Computed values

When Al/Ru-terminated RuAl(110) with one Al atom 4.2 Å below the surface replaced by H (H against the vacancy wall, formation of the vacancy counted) is calculated with rev-vdW-DF2 (remark: this method missed its lab check on pure metals), the substitution energy (H taken from gaseous ½ H2, Al returned to solid Al) is 3.92 eV.
When Si/Ti-terminated Ti5Si3(0001) with one Si atom 5.1 Å below the surface replaced by Mo is calculated with BEEF-vdW on rescaled rev-vdW-DF2 geometries (remark: the same calculation in rev-vdW-DF2 missed its lab check on pure metals), the substitution energy (Mo taken from solid Mo, Si returned to solid Si) is 2.93 eV.
When As in place of one Ti atom 0.8 Å below the Si/Ti-terminated TiSi(210) surface (axes b < c < a, As relaxes off the site) is calculated with r2SCAN+rVV10 on rescaled rev-vdW-DF2 geometries (remark: the same calculation in rev-vdW-DF2 missed its lab check on pure metals), the substitution energy (As taken from gaseous AsH3 minus 3/2 H2, Ti returned to solid Ti) is 1.91 eV and the segregation energy (from the like site 5.1 Å deep, negative if this site is favored) is -1.74 eV.
We ran rev-vdW-DF2 on Ru_Mo in MoSi2(110) (tetragonal, Mo/Si termination, site depth 2.3 Å) (remark: this method missed its lab check on pure metals) and found that its substitution energy (Ru taken from solid Ru, Mo returned to solid Mo) is 0.14 eV and its segregation energy (from the like site 4.6 Å deep, negative if this site is favored) is -0.23 eV.
When a single Zr-for-Si substitution in the terminating Ni/Si plane of NiSi(111) (axis convention b < a < c) is calculated with rev-vdW-DF2 (remark: this method missed its lab check on pure metals), the substitution energy (Zr taken from solid Zr, Si returned to solid Si) is -0.17 eV and the segregation energy (from the like site 4.9 Å deep, negative if this site is favored) is -0.80 eV.